Simulation summary

1. ordered In₀.₅Al₀.₅N (space group Pmm2), silicon on the indium site (Si_In) (site 1 of 2), 1 of 12 replaced: AM05 (remark: doubtful: it includes the strain energy of another functional's geometry) substitution energy -2.37 eV
2. Hg₄Zn₃Te₇ (space group Cm), aluminum on the mercury site (Al_Hg) (site 4 of 4), 1 of 12 replaced: r2SCAN+D3(BJ) (remark: doubtful) substitution energy -0.16 eV
3. Pt2ZnGa2 (space group P-3m1), Cu substituting for Zn, 1 in 6: PBEsol substitution energy 0.67 eV
4. Mn₃Co (space group Pm-3m), iridium on the cobalt site (Ir_Co), 1 of 8 replaced: LDA (remark: doubtful) substitution energy 0.01 eV
5. Zr₂WMoS₈ (space group Pm), hafnium on the zirconium site (Hf_Zr) (site 2 of 2), 1 of 8 replaced: SevenNet-0 (machine-learned potential) (remark: doubtful: it includes the strain energy of another functional's geometry) substitution energy -0.11 eV
6. V₅Al (space group C2/m), titanium on the vanadium site (Ti_V) (site 2 of 3), 1 of 20 replaced: r2SCAN substitution energy 0.11 eV
7. Cu₂HgSiSe₂Te₂ (space group C2), sulfur on the tellurium site (S_Te), 1 of 8 replaced: HSE06 substitution energy -0.40 eV
8. rhombohedral barium bismuthate (space group R-3), tin on the bismuth site (Sn_Bi) (site 1 of 2), 1 of 6 replaced: LDA (remark: doubtful: it includes the strain energy of another functional's geometry) substitution energy -2.00 eV
9. ordered Ge₀.₂₅Si₀.₇₅ (space group P-4m2), arsenic on the germanium site (As_Ge) (site 1 of 2), 1 of 12 replaced: PBEsol substitution energy 0.38 eV
10. SrNiCuZn (space group R3m), Pt substituting for Ni, 1 in 8: WC (remark: doubtful: it includes the strain energy of another functional's geometry) substitution energy -1.35 eV
11. MgZr₁₂Al₃ (space group P4/mmm), lead on the aluminum site (Pb_Al) (site 2 of 2), 1 of 6 replaced: PBEsol substitution energy 0.42 eV
12. Mg₂Ir₅AlB₂ (space group P4/mbm), cobalt on the iridium site (Co_Ir) (4-fold site), 1 of 20 replaced: mBEEF (remark: doubtful: it includes the strain energy of another functional's geometry) substitution energy 0.33 eV